Calculated properties

We ran rVV10 on C$_{12}$H$_{8}$O$_{2}$S [C2/c] and found that its computed band gap is 2.73 eV.
When K4Li2AlGaP4 [I222] (at 2 GPa) is calculated with DFT (PBEsol), the volume is 21.3 Å³ per atom.